Computed values

Q: What does r²SCAN give for lead-site scandium in ordered PbZr0.5Ti0.5O3 (R3m, No. 160) (on the 3a site with 9 O neighbours at a mean 2.77 Å)?
A: The shortest Sc–O bond length, q = +1 is 2.03 angstrom and the off-center displacement of Sc (charge state +1) is 0.82 angstrom.